- MgPt2Cu in I4/mmm: r2SCAN density of states at the Fermi energy including spin-orbit interaction 0.35 per eV per atom, spin-orbit-corrected cohesive energy E_coh 4.50 eV per atom
- Y2MgSn2 in Immm: r2SCAN density of states at the Fermi energy including spin-orbit interaction 0.53 per eV per atom
- Ba4Pt3Cu in Pmm2, No. 25: r2SCAN density of states at the Fermi energy including spin-orbit interaction 0.33 per eV per atom
- BaCuSn in C2/m, No. 12: r2SCAN density of states at the Fermi energy including spin-orbit interaction 0.65 per eV per atom